amorphous Ga30Ge10Te44Se16 by r2SCAN (remark: a learned potential made the glass) => static dielectric constant 17.3
a-Zr$_{0.58}$Ta$_{0.3}$Si$_{0.12}$O$_{2.15}$ by r²SCAN with HSE06's shift (remark: a learned potential made the glass) => calculated Tauc bandgap E$_g$ 4.92 eV, refractive index n at λ = 633 nm 2.107
amorphous silicon yttrium oxynitride (Y/(Si+Y) = 0.11, N/(N+O) = 0.62) by r2SCAN (remark: a learned potential made the glass) => static dielectric constant 8.35
Co$_{0.38}$Fe$_{0.25}$Ta$_{0.19}$Ni$_{0.18}$ metallic glass by r2SCAN (remark: a learned potential made the glass) => volumetric mass density 10.87 g/cc, average coordination number 12.5, mean bond length ⟨d⟩ 2.610 Å, energy of formation ΔE$_f$ 0.0367 eV/atom